Computed values

At the r2SCAN meta-GGA level, BaCuIn6 (P4/mmm) shows an atomic volume of 26.5 Å3/atom.

At the r2SCAN+rVV10 level, AtHLi (C2/m) shows an E above hull of 27 meV/atom, a ρ_calc of 4.43 g/cm³ and a formation energy per atom including spin-orbit coupling of -0.658 eV/atom.

According to GW (G₀W₀@r2SCAN), Ag2GeSSe2 (Cmc21) has a Z_VBM of 0.75 and a quasiparticle weight at the conduction band minimum of 0.77.

According to r2SCAN meta-GGA, MgPdZn3 (P21/m) has an elastic constant C44 of 30.9 GPa, an elastic constant C55 of 37.1 GPa, an elastic constant C66 of 42.3 GPa, an elastic constant C15 of -1.3 GPa, an elastic constant C25 of -10.3 GPa and an elastic constant C35 of 13.4 GPa.

According to HSE06 hybrid DFT, F7Rb3Zn (P4/mbm) has a largest sphere-integrated Zn moment magnitude of 0.41 μB and a largest sphere-integrated F moment magnitude of 0.26 μB.

At the r2SCAN meta-GGA level, AgIn5 (Cmmm) shows a mean Bader effective charge Q_B of Ag of -0.25 e and a mean Bader effective charge Q_B of In of 0.05 e.

According to r2SCAN meta-GGA, Ir4La2NiSb3 (P-4m2) has a formation energy of -0.66 eV/atom.

According to r2SCAN meta-GGA, ScHf3Ni2 (Pmc21) has a 3d-projected local density of states at the Fermi level per eV per scandium atom of 0.50, a 5d-projected local density of states at the Fermi level per eV per hafnium atom of 0.50 and a 3d-projected local density of states at the Fermi level per eV per nickel atom of 0.22.

At the r2SCAN meta-GGA level, Ag3Mg4Pd2 (P-3m1) shows a free-carrier plasma energy without interband screening of 7.71 eV, a smallest eigenvalue of the unscreened plasma frequency tensor of 7.62 eV, a −Re(ε)/Im(ε) at a wavelength of 633 nm of 4.8, a solar absorptance of an opaque sample of 17 %, a visible light transmission (VLT) through a 10 nm film of 60 % and a hyperbolic bandwidth of 0.00 eV.

According to r2SCAN meta-GGA, CuIO2Sr2 (R-3m) has a mean Bader effective charge Q_B of Sr of 1.57 e, a mean Bader effective charge Q_B of Cu of 0.40 e, a mean Bader effective charge Q_B of O of -1.37 e and a mean Bader effective charge Q_B of I of -0.79 e.

At the r2SCAN meta-GGA level, DyPd2Si (Pnma) shows a D(E_F) of 0.34 per eV per atom.

At the r2SCAN meta-GGA level, Mo2TaV5 (I4/mmm) shows a worst-axis ρ_0λ of 6.10 ×10⁻¹⁶ Ω m² and a degree of spin polarization of the current of -1 %.

At the r2SCAN meta-GGA level, Ba7Pd4Pt (Cm) shows an elastic constant C46 of 1.1 GPa.

According to r2SCAN meta-GGA, Al5NbTi2 (I4/mmm) has a plasma frequency ω_p of 3.61 eV, a root-mean-square Fermi velocity of 3.50 ×10⁵ m/s, a bulk resistivity × electron mean free path of 14.1 ×10⁻¹⁶ Ω m², a plasma frequency along the direction where it is lowest of 3.19 eV, a Drude plasma energy (maximum over directions) of 3.80 eV and a best-axis ρλ of 12.6 ×10⁻¹⁶ Ω m².

According to r2SCAN+U, Mn9O32P8 (P-1) has an atomic volume of 12.9 Å3/atom.

At the r2SCAN+rVV10 level, Y2SbP (R-3m) shows an imaginary part of the interband dielectric function at 0.5 eV of 4.0, an imaginary part of the interband dielectric function at 0.75 eV of 6.8, an imaginary part of the interband dielectric function at 1 eV of 10, an imaginary part of the interband dielectric function at 1.25 eV of 12, an imaginary part of the interband dielectric function at 1.5 eV of 12 and an imaginary part of the interband dielectric function at 2 eV of 9.4.